baddeleyite-type hafnium oxide, tantalum substituting for hafnium complexed with barium substituting for hafnium, ground-state structure at each charge state q; DD-r2SCAN (remark: not checked against measurements); (1-/2-) thermodynamic transition level above the valence band edge 5.41 eV; pressure coefficient of the (-1/-2) transition level relative to the valence band maximum 9 meV/GPa; pressure coefficient of E_C − ε(-1/-2) -2 meV/GPa
B-niobium pentoxide, nickel substituting for niobium; G0W0 from r2SCAN + r2SCAN relaxation energies (remark: less sure for a partly filled d or f shell; a charge may not be stable; the host's gap is unsure; a doubtful quasiparticle; not converged with the cell's size; not checked against measurements); (2+/1+) thermodynamic transition level above the valence band edge 1.18 eV